Calculated properties

According to r2SCAN+rVV10, the band of the torsion of OH bonded to Si (one mode per cell) at the reacting site before the step Zn-O-H* + HfCl4 → Zn-O-HfCl3* + HCl (earlier: ZnMe2 binds at O-H and loses Me as CH4, then H2O replaces the grafted group's Me with OH, releasing CH4) on OH-terminated α-cristobalite SiO2(101) with 4.9 single Si-OH groups per nm² (1.6 nm² supercell) (remark: such values missed their lab check in r2SCAN+rVV10) has a ν̃_harm of 962 1/cm.
At the r2SCAN+rVV10 level, HfO2 (polar orthorhombic Pca2₁) doped with Sr on 6.25% of the cation sublattice and charge-balanced by vacancies on 3.12% of O sites ((001) thin film, in-plane biaxial strain 0%, one Hf30Sr2O62 quasirandom supercell, homogeneous ferroelectric switching along the Pbcm path in which O²⁻ penetrates the cation planes) shows a mean anion displacement relative to the cations of 0.676 Å and a path-averaged effective charge of an anion of -2.02 e.
According to DFT-PBEsol, a kink in the [1-11]-oriented step on the (110) surface of Ta (space group Im-3m, cubic) (unreconstructed, from vicinal (15 10 -3), kink spacing 10.4 Å, terrace width 9.1 Å, averaged over Ta atoms with coordination number 8 (cutoff 3.41 Å)) has an outward relaxation perpendicular to the vicinal surface relative to the bulk-terminated position of -0.21 Å, an average bond length change relative to bulk of -3.1 % and an occupied d-band center relative to the Fermi level of -1.56 eV.
According to r2SCAN+rVV10, a 5-atom Au cluster on hydroxylated monoclinic HfO2(-111), with 2.3 terminal OH and 2.3 bridging OH per nm² (without surface reaction) (remark: this method missed its lab check) has an energy of the non-flat (heaped or upright) geometry referenced to the flat-lying geometry of 0.09 eV.
According to rev-vdW-DF2, the reaction H2* + I* → HI* + H* on Mo(321) precovered with 6.3 I per nm² (1.11 nm² cell) (remark: not checked against measurements; an adsorbed state may be short-lived) has a reaction energy at infinite separation of the adsorbed species of 0.70 eV.
According to HSE06 ΔSCF on r2SCAN+rVV10 geometries, a Cl atom (in Cl2HSi; bonded to Si, and to Ti of the surface; one of 2 alike) of reacted SiHCl3 (split into Cl2HSi (on O and Ti) and Cl (on Ti)) on bare anatase-phase TiO2 (101) substrate (at a coverage of 0.86/nm²) (remark: not checked against measurements; other products may be lower) has a Cl 2p3/2 binding energy shift relative to Cl bonded to Si in gas-phase SiHCl3 of -1.01 eV.
At the LC-ωPBE-D3(BJ)/SMD//B3LYP-D4 level, the aqueous-phase oxidation of Si(OH)3-Ge(GeH3)3 (a model cluster for SiGe) with H2O2 at the Si-Ge bond (stepwise oxidative pathway, 1 M etchant, 3 added explicit waters) (remark: this method missed its lab check) shows a Gibbs free energy of the reactant complex relative to the separated reactants at 25 °C of 13.8 kJ mol⁻¹, a relative Gibbs energy of the intermediate adduct (25 °C, separated reactants taken as zero) of 75.3 kJ mol⁻¹, a Gibbs free energy change from the free reactants to the second transition state (Ge–O bond forms as the Si–Ge and O–O bonds break and hydrogen is transferred) at 25 °C of 103.9 kJ mol⁻¹ and a G(product complex) − G(separated reactants) at 25 °C of -437.9 kJ mol⁻¹.
At the r2SCAN-D4//ωB97X-D3(BJ) level, the gas-phase dissociative ionization e⁻ + SeH(NEt2) → Se(NEt2)⁺ + H + 2 e⁻ (remark: not checked against measurements) shows a thermochemical threshold Eth(0 K) of 10.07 eV.
According to DFT-PBEsol, a single Zr atom adsorbed on Os(0001) (remark: the same calculation in r2SCAN+rVV10 missed its lab check on metal adatoms) has an E_ads (vs. isolated atom, negative = bound) of -7.977 eV.
At the HSE06 on r2SCAN geometries level, a Ga atom (bonded to 5 O; to 6 O without the defect; 3.73 Å from the defect) at an O vacancy (charge 0; the missing O was bonded to 3 In and 1 Ga; nearest metals Ga at 1.6 Å, In at 1.8 Å, In at 2.6 Å, In at 2.7 Å and Ga at 3.2 Å) in amorphous mixed oxide of indium, gallium and zinc in the atomic proportions 1:4:1 (remark: such values missed their lab check; a learned potential made the glass) shows a ⁷¹Ga quadrupolar coupling constant C_Q of 17.5 MHz.
According to RPBE on rescaled r2SCAN geometries, an added nitrogen atom in amorphous Ru72B28 (mean over sampled cells, zero-point vibrations neglected) (remark: not checked against measurements; a most stable site has a host atom moved to another place, and a lower one may have been missed; a learned potential made the glass) has an energy of solution per solute atom at the most favorable site with respect to gas-phase N2 of 0.71 eV.
According to r2SCAN+rVV10, AbC AcB-stacked ZrSSe on HfSe2, with ZrSSe ordered Se-Zr-S from the bottom (registry given bottom first, anions in caps, strained to a shared lattice constant a) (remark: not checked against measurements) has a valence band edge Ev at the zone centre relative to the vacuum above the top surface of -5.781 eV, a layer 1 contribution to the VBM (layers counted from the bottom) of 99 %, a layer 2 contribution to the VBM (layers counted from the bottom) of 1 %, an E_CBM(M) − E_vac (top side) of -5.125 eV, a contribution of layer 1 from the bottom to the conduction band minimum of 0.00 % and a contribution of layer 2 from the bottom to the conduction band minimum of 100 %.
According to r2SCAN on r2SCAN+rVV10 geometries, the reaction Sn-O + H2O → Sn-OH + H-O of one molecule with one Sn-O bond in glassy ZnSnO3 (at one 2.02 Å bond chosen for a low-lying TS, where the attacked Sn has 5 O neighbors and the leaving O has 1 Zn and 2 Sn, at 117° and 141° to the bond) (remark: barely checked against measurements; a learned potential made the glass; other bonds change too; probably about 0.2 eV too low, to judge by coupled cluster on molecules; the search is unsure in glasses with a metal; includes the molecule's move from another atom, where it may react more easily) has an ETS − E(lowest state of the molecule beside the bond) of 0.43 eV.
At the DFT-r2SCAN level, Si_Ga-Mg_Ga in monoclinic Ga2O3 (charge 0, at a 6-fold site of Ga and a 4-fold site of Ga, C1 symmetry, local vibrational mode: the 2nd highest of 4, mainly a stretch of O-Si) (remark: its lab check passed, but had no case like this) shows a ν_harm of 884 1/cm, a harmonic wavenumber for ²⁸Si → ³⁰Si isotopic substitution at the Si atom of the defect of 874 1/cm and a harmonic vibrational frequency with ¹⁸O substituted for ¹⁶O at an O site 1.65 Å from the defect Si atom of 868 1/cm.
At the DFT-HSE06 level, Ca on Al's site next to Y on Al's site in α-Al2O3 (space group R-3c) (in its lowest form at each charge) (remark: the supercell may bias an open shell's anisotropy; not checked against measurements) shows a lowest eigenvalue of the elastic dipole tensor in charge state 0 (positive for lattice expansion) of 27.4 eV, an intermediate principal elastic dipole component, charge 0 (sign convention: positive = expansive) of 42.4 eV and a largest principal value of the elastic dipole tensor in charge state 0 (positive for lattice expansion) of 48.6 eV.
At the r2SCAN+rVV10 level, a bilayer of H-MoSTe (Te-Mo-S from the bottom) on H-MoSTe (S-Mo-Te from the bottom) in AbA BcB stacking (sites lettered from the bottom, anions in capitals) (remark: not checked against measurements) shows a calculated electronic band gap of 1.03 eV.